| Compound | Space group | Functional | Mean density of states in a window of roughly ±0.4 eV centred on E_F [states/eV per atom] |
|---|---|---|---|
| Ni2BC | Pm | DFT-HSE06 | 0.295 |